Calculated properties

compound  space group  system  functional  remark  result  lab value
Hg<sub>2</sub>Pt  P4/mmm, No. 123  cobalt incorporated on the platinum sublattice, 1 in every 8 substituted  DFT (r2SCAN)  doubtful  density of states within about 0.4 eV of the Fermi level 0.336 states/eV per atom  -
Zr<sub>3</sub>N<sub>4</sub>  Fd-3m, No. 227  aluminum incorporated on the zirconium sublattice (4-fold site), dopant: Al, 16.7%  RPBE  -  net spin moment of the cell 0.968 μB; largest spin moment on one atom 0.075 μB  -
ordered Ge<sub>0.8</sub>Si<sub>0.2</sub>(100) surface  C2/m, No. 12  11.4-Å-thick slab passivated with hydrogen  DFT-PBE  doubtful: it includes the strain energy of another functional's geometry  surface energy relative to the bulk and H2 molecules 0.422 J/m²  -
zinc-blende InP  F-43m, No. 216  -  HSE06@PBE  -  theoretical smallest direct gap 1.074 eV  band gap = 1.29 eV (zinc-blende)
ordered GaP<sub>0.6</sub>As<sub>0.4</sub>  R3m, No. 160  -  DFT-PBEsol  -  lattice constant a 3.907 Å; lattice constant c 47.85 Å; density 4.657 g/cm³; mean distance to the nearest neighbour 2.376 Å; shortest distance between two atoms 2.353 Å  -
BiNbLi<sub>2</sub>O<sub>6</sub>(11-20) surface  R-3, No. 148  7.8 Å thin film  DFT-PBEsol  -  theoretical band gap 1.04 eV  -
SnGePI  Pmn2<sub>1</sub>, No. 31  -  rev-vdW-DF2  -  hole mass (harmonic mean over directions) 0.665 m_e  -
ordered AlAs<sub>0.5</sub>P<sub>0.5</sub>(11-20) surface  P3m1, No. 156  11.9 Å thin film  DFT-PBEsol  -  ionization potential 5.51 eV  -
Heusler SnMnNi<sub>2</sub>(110) surface  Fm-3m, No. 225  8.4 Å thin film  DFT (r2SCAN)  -  net magnetic moment 1.16 μB per atom  -
Mo₄SSeTe₆  No. 6  Bi incorporated on the Mo sublattice (Bi_{Mo}) (site 1 of 4), 1 of 8 replaced  MACE-MPA-0 (machine-learned potential)  doubtful: it includes the strain energy of another functional's geometry  substitution energy 3.05 eV  -
BiSn<sub>3</sub>Ni<sub>3</sub>(010) surface  Cm, No. 8  10.2 Å thin film  DFT (r2SCAN)  -  surface energy 0.98 J/m²  -
SnSi3Ge4  Cm  Al substituting for Si (site 1 of 3), 1 in 12  MACE-MPA-0 (machine-learned potential)  -  substitution energy 0.11 eV  -
MgAl3  Cmmm  neutral Al vacancy (next to 8 Al and 4 Mg), 32-atom cell, Al-rich  DFT-PBE  doubtful: it includes the strain energy of another functional's geometry  formation energy 0.91 eV  -
TiSSe  P63mc  sheet, 3 layers  PBE+D3(BJ)  doubtful  work function 5.49 eV  -
Al<sub>3</sub>Ga<sub>3</sub>As<sub>5</sub>Sb  P3m1, No. 156  silicon incorporated on the gallium sublattice (next to 1 As and 3 Sb), dopant: Si, 16.7%  DFT (r2SCAN)  -  lattice constant a 4.073 Å; lattice constant c 19.86 Å; mean distance from the doped site to its 4 nearest neighbours 2.512 Å; change in volume per atom -0.011 %  -
ordered Sn<sub>0.5</sub>Ge<sub>0.5</sub>Se<sub>2</sub>  P2/m, No. 10  -  DFT (LDA)  doubtful  density of states within about 0.2 eV of the Fermi level 0.179 states/eV per atom  -